Simulation summary

We ran harmonic transition-state theory on rev-vdW-DF2 on the reaction CHCCHCO* → CCCHCO* + H* on Ru(10-11) (remark: this method missed its lab check on barriers) and found that its 200 °C forward rate constant, log10(k/s⁻¹) is 4.4, its 300 °C forward rate constant, log10(k/s⁻¹) is 6.0, its 400 °C forward rate constant, log10(k/s⁻¹) is 7.2, its log10 k<sub>b</sub> (s⁻¹ per site, unit coverages) at 300 °C is 6.1 and its log10 of the fraction of gas-phase collisions with the surface that lead to reaction at 300 °C is 0.0.

When the gas-phase reaction BiH2(nPr) → BiH + C3H8 is calculated with r²SCAN-D4//PBE0-D3(BJ) (remark: not checked against measurements; spin-orbit coupling is treated only roughly), the reaction enthalpy change, ΔH<sub>rxn</sub> (298 K) is -26.2 kJ mol⁻¹.

When the reaction SnH4(g) → SnH3* + H* (dissociative adsorption) at two bonded surface atoms (bare Si and bare Si) on otherwise H-saturated Si(110) (1.25 nm² surface cell) is calculated with HSE06-D3(BJ)//r²SCAN+rVV10 (remark: r2SCAN+rVV10 missed its lab check on barriers), the activation barrier relative to the adsorbed state is 0.09 eV, the transition state energy with respect to the isolated reactants is -0.63 eV and the reverse activation energy is 2.17 eV.

We ran HSE06 on O interstitial in amorphous Ga-Zn-O (Ga:Zn = 5:1) (at a site where it rests at charge 0 as a peroxide ion, with O bonded to Ga at 1.90 Å, Ga at 2.23 Å, Zn at 2.36 Å, and O bonded to Ga at 1.96 Å, Ga at 2.08 Å) (remark: a learned potential made the glass; not checked against measurements, and a related check on crystals missed; a single hole may be bound too weakly; one site in one model) and found that its (0/−1) acceptor level below the conduction band is 1.46 eV, its (−1/−2) double acceptor level below the conduction band is 2.18 eV, its (0/−1) acceptor level above the valence band is 2.17 eV and its (−1/−2) double acceptor level above the valence band is 1.45 eV.